crystal & system & method & result \\
\hline
gaseous CaBr & name: calcium monobromide & ωB97X-D3(BJ) & Ca-Br distance 2.569 Å \\
gaseous CaBr2⁻ & doublet, anion of: calcium dibromide & ωB97X-D3(BJ) & Ca-Br distance (center to ligand) 2.681 Å; Br-Ca-Br angle 121 degrees \\